Ta2Nb3W in Cm was studied in r²SCAN, where its electronic density of states near the Fermi level (within about 0.4 eV) equals 1.139 states/eV per atom, its highest Γ-point phonon frequency of the simulation cell equals 211.0 cm-1 and its energy of mixing ΔE_mix (reference states: Ta₅W and Nb₅W, both in space group C2/m) equals 9.563 meV per atom.
Within HSE06, MgScNi4 in F-43m is found to have an electronic density of states near the Fermi level (within about 0.4 eV) of 0.460 states/eV per atom.
1T-NbTe2 in P-3m1 was studied in r2SCAN+D3(BJ), where its electronic density of states near the Fermi level (within about 0.4 eV) equals 0.565 states/eV per atom and its highest Γ-point phonon frequency of the simulation cell equals 263.9 cm-1.
Within HSE06, TaW2Ti in Imm2 is found to have an electronic density of states near the Fermi level (within about 0.4 eV) of 0.716 states/eV per atom.
Within PBEsol+SOC, Li2ScMnSe4 in P2/m is found to have an electronic density of states near the Fermi level (within about 0.4 eV) of 0.238 states/eV per atom, a largest on-site spin moment of 3.789 μ_B and a maximum absolute local orbital moment of 0.027 μ_B.
Sc₂ZrIn in P4/mmm was studied in r²SCAN, where its electronic density of states near the Fermi level (within about 0.4 eV) equals 0.885 states/eV per atom.
Within LDA, WMo₃ in Immm is found to have an electronic density of states near the Fermi level (within about 0.4 eV) of 0.624 states/eV per atom.
Within TPSS, MoSn₃S₇Se in P3m1 is found to have an electronic density of states near the Fermi level (within about 0.4 eV) of 0.250 states/eV per atom.